First-principles data

wurtzite Al0.67Sc0.33N containing 8.33 at.% yttrium relative to total cations, ε = -3% (biaxial), (0001) film, Al28Sc16Y4N48 SQS supercell, collective wurtzite-to-wurtzite inversion via the layered-hexagonal geometry / PBEsol (remark: not checked against measurements) / switching barrier 326.6 meV per formula unit / energy of the reversed state relative to the start, with the dopants left in place 6.2 meV per formula unit
amorphous Al2O3 with 7.2 OH per nm², reaction C3H9OSi* + H* → C3H10OSi at a full inhibitor layer of hexamethyldisilazane (bound by SiMe3(NHSiMe3) + H* → SiC3H9* + SiC3H11N; 2.7 per nm²), 1.11 nm² cell / transition-state theory on optB88-vdW//r2SCAN+rVV10 (remark: r2SCAN+rVV10 missed its lab check on layers' densities and losses; one patch of a glass that a learned potential made; the slab has a lower form) / log10 of the net rate per site in s⁻¹, ignoring competing reactions (150 °C) 3.3 / log10 of the net rate per site in s⁻¹, ignoring competing reactions (250 °C) 6.3 / log10 of the net rate per site in s⁻¹, ignoring competing reactions (350 °C) 8.3 / log10 of the net rate per site in s⁻¹, ignoring competing reactions (450 °C) 9.7
abstraction reaction B(CH3)3 + H → B(CH2)(CH3)2 + H2 in the gas phase / ωB97M-V//ωB97X-D3(BJ) (remark: this method missed its lab check on activation energies) / activation enthalpy at 298 K (from separated reactants, doublet path) 24.1 kJ/mol
gaseous WHF3, name: trifluorohydridotungsten / ωB97M-V//ωB97X-D3(BJ) (remark: not checked against measurements) / vertical ionization energy 9.10 eV / adiabatic ionization energy 8.66 eV / vertical electron affinity 0.19 eV
oxidation of the Ge–Ge bond in the Ge model cluster GeH2(GeH3)-GeH3 by aqueous Cl2, concerted oxidation with 3 additional explicit waters, etchant concentration 1 mol L⁻¹ / ωB97M-V/SMD//B3LYP-D4 (remark: this method missed its lab check) / electronic energy of the reactant complex relative to the separated reactants -25.9 kJ/mol / electronic energy of the transition state relative to the separated reactants (2 Ge-Cl bonds form, Ge-Ge breaks and Cl-Cl breaks) 48.1 kJ/mol / electronic energy of the product complex relative to the separated reactants -339.3 kJ/mol
rutile-structured TiO2 with Ti-site Sn substitution (1 in 8 f.u.), P1 structure, (101) film constrained to the MoO2 lattice / r2SCAN+rVV10 (remark: not checked against measurements; for one orientation of the dopants) / strain energy relative to the stress-free cell 74.8 meV per formula unit / mean in-plane stress (positive if tensile) 9.2 GPa / strain imposed on the film's plane through the basal lattice constant (positive if tensile) 5.17 % / strain imposed on the film's plane through lattice constant c (positive if tensile) -6.78 %
gaseous LaCl2(NHMe), name: dichloro(methylamido)lanthanum / binary-encounter-Bethe (BEB) theory on Hartree-Fock orbitals with an ωB97M-V threshold (remark: not checked against measurements; Hartree-Fock's electronic state may differ from DFT's) / electron-impact ionization rate coefficient (Maxwellian electrons, kT = 2 eV) 4.8e-16 m³/s / electron-impact ionization rate coefficient (Maxwellian electrons, kT = 3 eV) 3.9e-15 m³/s / electron-impact ionization rate coefficient (Maxwellian electrons, kT = 5 eV) 2.4e-14 m³/s / electron-impact ionization rate coefficient (Maxwellian electrons, kT = 10 eV) 1.2e-13 m³/s
gallium arsenide (GaAs), Vac_Ga–H_i center, charge 0, spin 1, about Cs symmetry, nucleus: As with 4 Ga at 2.45 to 2.48 Å, 4.08 Å from the atom with the most spin, mean of 2 alike / r2SCAN on HSE06 geometries (remark: the ground state is unsure) / quadrupole coupling eQVzz/h of ⁷⁵As 13.2 MHz / net spin on the atom (in its Voronoi cell) 0.045 electrons
P21/c HfO2 with 3.12% of the cations replaced by Sr, charge-balanced by O vacancies at 1.56% site concentration, lattice-matched to the polar phase's (001) plane under +2% biaxial strain, own minimum-energy orientation, cation disorder from a single Hf31SrO63 SQS / r2SCAN (remark: not checked against measurements) / mean static permittivity (at fixed strain) 17.8 / static permittivity normal to the film (at fixed strain, with its long axis in the film's plane and its twofold axis in the film's plane) 20.0 / mean optical permittivity 4.48 / lowest principal static permittivity (at fixed strain) 15.1 / middle principal static permittivity (at fixed strain) 18.2 / highest principal static permittivity (at fixed strain) 20.1
the gas-phase reaction NH3 + cyclo[OSiH2OSiH2] → NH2SiH2OSiH2OH, second reactant: a molecular model of a siloxane ring of two Si; surface modeled: silica / r2SCAN-D4//ωB97X-D3(BJ) (remark: not checked against measurements) / activation enthalpy at 298 K (from separated reactants, singlet path) 29.5 kJ/mol
free pair of neutral niobium and thallium atoms, spin-polarized (unrestricted), lowest state found / scalar-relativistic r2SCAN / expectation value of S² (0.8 Å apart) 2.00 / expectation value of S² (0.9 Å apart) 2.00 / expectation value of S² (1 Å apart) 2.07 / expectation value of S² (1.1 Å apart) 2.09 / expectation value of S² (1.2 Å apart) 2.22 / expectation value of S² (1.3 Å apart) 6.02
gas-phase dissociative ionization e⁻ + SnCl2(NMe2) → SnCl2 + NMe2⁺ + 2 e⁻ / ωB97M-V//ωB97X-D3(BJ) (remark: not checked against measurements; a ground state's spin is unsure; the ion is taken intact, though it has a lower isomer) / thermochemical threshold energy at 0 K 9.85 eV
CHCC* → CH* + C2* on Al/Ni-terminated NiAl(110) / harmonic transition-state theory on rev-vdW-DF2 (remark: this method missed its lab check on barriers) / log10 of the forward rate constant in s⁻¹ (200 °C) -0.9 / log10 of the forward rate constant in s⁻¹ (300 °C) 1.5 / log10 of the forward rate constant in s⁻¹ (400 °C) 3.2 / log10 of the backward rate constant in s⁻¹ (300 °C, per site at unit coverages) 1.9
amorphous HfO2 with 6.7 OH per nm², reaction [C2H3O2]* + Hf(MeCp)2Me2 → Me* + [C2H3O2]Hf(MeCp)2Me* (Hf(MeCp)2Me2 = dimethylbis(methylcyclopentadienyl)hafnium) at a full inhibitor layer of acetic acid (bound by AcOH + OH* → C2H3O2* + H2O; 6.7 per nm²), 1.19 nm² cell / optB88-vdW//r2SCAN+rVV10 (remark: not checked against measurements; from a constrained structure, not a true saddle; one patch of a glass that a learned potential made) / transition-state energy (relative to the separated reactants) 1.00 eV / activation barrier (from the adsorbed state) 2.09 eV
bare Ru(0001), reaction Hf(OtBu)4 → Hf(OtBu)3* + OtBu* (Hf(OtBu)4 = tetrakis(tert-butoxo)hafnium) at a full inhibitor layer of butylphosphonic acid (bound by BuPO3H2 → PC4H10O3* + ½ H2; 5.7 per nm²), less one molecule per cell,, 1.57 nm² cell / optB88-vdW//r2SCAN+rVV10 (remark: not checked against measurements; a surface atom is drawn up, over an unknown barrier; from a constrained structure, not a true saddle; the reference layer relaxed to a lower form) / transition-state energy (relative to the separated reactants) 6.61 eV / activation barrier (from the adsorbed state) 7.82 eV / shift of the transition-state energy by the inhibitor (inhibited less uninhibited surface, each at its best site) 8.54 eV
Zr-substituted perovskite SrTiO3 (1 Zr on Ti sites per 4 formula units), biaxially strained (111) film, ε = 0%, space group P1 / r2SCAN+rVV10 (remark: not checked against measurements; for one orientation of the dopants) / share of O in the valence band edge 0.98 / share of Ti in the conduction band edge 0.92 / share of O in the conduction band edge 0.05
gas-phase ion-pair formation e⁻ + AlMe3(C2H4) → AlMe3⁻ + C2H4⁺ + e⁻ / B2GP-PLYP-D3(BJ)//ωB97X-D3(BJ) (remark: not checked against measurements) / thermochemical threshold energy at 0 K 10.67 eV
W3Ni2N (P4132), r2SCAN structure / PBEsol / ballistic conductance per area (across the (001) plane) 0.216 ×10¹⁵ S/m² / ballistic conductance per area (across the (110) plane) 0.203 ×10¹⁵ S/m² / ballistic conductance per area (across the (111) plane) 0.207 ×10¹⁵ S/m²
gas-phase silyl group transfer between HfCl4 and SiHCl3 producing Hf(SiCl3)Cl3 and HCl / ωB97M-V//ωB97X-D3(BJ) (remark: not checked against measurements) / reaction enthalpy at 298 K 193.3 kJ/mol / Gibbs energy of reaction at 100 °C and 1 bar 195.0 kJ/mol / Gibbs energy of reaction at 200 °C and 1 bar 196.3 kJ/mol / Gibbs energy of reaction at 300 °C and 1 bar 197.6 kJ/mol / Gibbs energy of reaction at 400 °C and 1 bar 198.9 kJ/mol
the gas-phase dissociative electron attachment e⁻ + MoCpMe2 → MoMe2 + Cp⁻ / B2GP-PLYP-D3(BJ)//ωB97X-D3(BJ) (remark: not checked against measurements; a ground state's spin is unsure) / thermochemical threshold energy at 0 K 1.62 eV
aluminum arsenide (AlAs) (#216), under [110] uniaxial tensile stress / r2SCAN / shortest Al-As distance (among the unstrained crystal's neighbours, at the highest stress) 2.44 Å / longest Al-As distance (among the unstrained crystal's neighbours, at the highest stress) 2.74 Å
pristine Pt(111), reaction MoCl5 → MoCl4* + Cl* at a full inhibitor layer of acetylacetone (enol) (bound by Hacac → C5H7O2* + ½ H2; 2.4 per nm²), A = 1.67 nm² per cell / r2SCAN+rVV10 (remark: not checked against measurements; a higher saddle may lie on the way; a surface atom is drawn up, over an unknown barrier; an unconfirmed saddle; the inhibitors move aside, over an unknown barrier) / transition-state energy (relative to the separated reactants) 0.70 eV / activation barrier (from the adsorbed state) 1.88 eV / shift of the transition-state energy by the inhibitor (inhibited less uninhibited surface, each at its best site) 3.80 eV
a-In2O3, In atom (bonded to 6 O; 3.98 Å from the defect) at interstitial H (charge -1; as a hydroxyl; nearest metals In at 2.5 Å, In at 2.5 Å, In at 2.6 Å, In at 2.8 Å and In at 2.8 Å) / r2SCAN (remark: such values missed their lab check, which had only other elements; a learned potential made the glass; it may ionize in a larger cell; metals trap two of the electrons, and in HSE06 such forms are almost never as stable as charge +1; includes a lasting rearrangement of the glass) / quadrupole coupling C_Q of ¹¹⁵In -217 MHz / field-gradient asymmetry η 0.77
Sc-doped rutile TiO2 with 1 Sc replacing Ti and 1 interstitial H per 8 formula units, lowest-energy configuration found, relaxed to zero stress, space group P1, ideal rutile axes with a ≤ b, single domain at 0 K and constant strain / LDA (remark: the same calculation in r2SCAN+rVV10 missed its lab check; undoped rutile TiO2 comes out much too soft) / mean static permittivity 87.0 / static permittivity along a 79.7 / static permittivity along b 90.3 / static permittivity along c 90.9